At the r2SCAN+rVV10 level, PbF2 [Fm-3m] shows a volumetric mass density of 7.96 g/cm3, an energy relative to competing phases of 13 meV/atom and a cohesive energy (E_coh) of 4.20 eV/atom. Experiment gives it a density of 7658 kg/m³ (cubic, fluorite type (C1)). Experiment gives PbF2 (phase not stated) a cohesive energy of 3.51 eV per atom (heats of formation).